Computed values

According to HSE06+D3(BJ), neutral Li$_{\mathrm{i}}$ in HgNO$_3$I [#62] (48-atom host supercell, chemical potentials taken from the elemental phases) (remark: doubtful: it includes the strain energy of another functional's geometry) has an E$_{form}$ of -1.36 eV.

At the r²SCAN level, neutral La$_{\mathrm{Mg}}$ in Au$_2$PdLa$_3$Mg$_3$ [#157] (54-atom supercell) shows a mean outward relaxation of the nearest neighbours around the defect of 0.117 angstrom and a maximum displacement of a host atom from its unrelaxed position of 0.174 angstrom.

According to HSE, the Sc$_3$Te$_2$S$_2$(010) surface [#12] (film 9.4 angstroms in thickness) has a calculated band gap E$_g$ of 0.00 eV.

At the rVV10 level, an ultrathin sheet of Mo$_3$Ta$_2$S$_{10}$ [#8] (1-layer) shows a work function Φ of 5.99 eV.

At the GGA-PBEsol level, Bi$_{\mathrm{Te}}$ (site 2 of 7) in Zn$_3$Hg$_2$Cd$_2$Te$_7$ [#8] (1/21 substitution) shows a substitutional energy of 1.61 eV.

According to r²SCAN, Cu$_2$YO$_4$ [#88] has a volumetric mass density of 6.113 g/cm^3, a mean nearest-neighbour (NN) spacing of 1.949 angstrom, a unit-cell edge length a of 5.638 angstrom, a length of lattice vector c of 9.571 angstrom and a mean Y–neighbor distance (8 nearest neighbors) of 2.375 angstrom.

At the HSE level, SnPt$_2$ [#139] shows a calculated band gap E$_g$ of 0.00 eV.

At the HSEsol level, a (110) film of MoPtPd (about 11 Å thick (on the ordered crystal's own axes)) shows a calculated band gap E$_g$ of 0.00 eV.

At the PET-MAD-S 1.6 (machine-learned potential) level, AlInAu$_3$ [#11] shows an E$_f$ of -0.26 eV per atom.

According to GGA-PBEsol, the (010) surface of Sn6SSe5 [C2/m] (12.6 Å film) has an electron affinity (EA) of 4.09 eV.

According to HSE, neutral N$_{\mathrm{i}}$ in Pd$_2$PuSi$_2$ [#69] (30-atom supercell) has a total spin moment per cell of 0.321 Bohr magnetons and a largest single-site spin moment (m$_{max}$) of 5.089 Bohr magnetons.

At the WC level, AlAu$_4$Y$_5$ [#123] shows an electronic density of states near the Fermi level (within about 0.2 eV) of 0.594 states/eV per atom.

According to r2SCAN+D3(BJ), a neutral V-on-Ge antisite in V6Ge2P [P31m] (27-atom cell) has an electronic density of states near the Fermi level (within about 0.4 eV) of 0.709 states/eV per atom.

According to r²SCAN, the (010) surface of Y3Ni2Si2 [Immm] (10.1 Å film) has a work function Φ of 3.70 eV.

According to SevenNet-0 (machine-learned potential), HfNi$_2$Ge$_2$ [#139] has a volume per atom of 14.8 Å3/atom.

At the r²SCAN level, the In$_2$IrSr(001) surface [#63] (film 4.0 angstroms in thickness) shows a calculated band gap E$_g$ of 0.00 eV.

According to ωB97X, Ga$_3$GdO$_6$ [#12] has a net magnetic moment μ of 0.70 Bohr magnetons per atom.

At the BLYP level, a neutral Sn interstitial in Pb4Cd3SnSe8 [Pm] (32-atom cell) (remark: doubtful: a label or description may not fit the structure that was computed) shows a calculated occupied-unoccupied gap of 0.000 eV.

At the r²SCAN level, the In$_4$IrLa(001) surface [#51] (film 22.3 angstroms in thickness) shows a mean nearest-neighbour (NN) spacing of 2.834 angstrom, a slab thickness d between the centres of the outermost atoms of 20.47 angstrom and a closest atom–atom distance of 2.601 angstrom.

At the GGA-PBEsol level, the (100) surface of TlSbF6 [C2/m] (3.8 Å film) shows a mean nearest-neighbour (NN) spacing of 2.008 angstrom, a slab thickness d between the centres of the outermost atoms of 3.587 angstrom and a closest atom–atom distance of 1.885 angstrom.

At the GGA-PBEsol level, a film with its surfaces parallel to the (001) planes of Pd$_2$Te (around 12 Å in thickness) shows a unit-cell edge length a of 3.547 angstrom, a mean nearest-neighbour (NN) spacing of 2.691 angstrom and a distance between the outermost atomic planes of 10.60 angstrom.

According to HSE, Pd$_{\mathrm{Ag}}$ in SnAgAu$_2$ [#123] (1/8 substitution) has an electronic density of states near the Fermi level (within about 0.4 eV) of 0.262 states/eV per atom.

In the lab, NaCl (Fm-3m) shows an ionisation energy of 8.54 eV (photoelectric threshold). At the GGA-PBEsol level, the (001) surface of NaCl (sodium chloride) (film 8.4 angstroms in thickness) shows an ionization potential of 6.70 eV.

According to PET-OMat-S (machine-learned potential), Co$_7$Rh$_6$Ir [#156] has an incompressibility of 193 GPa.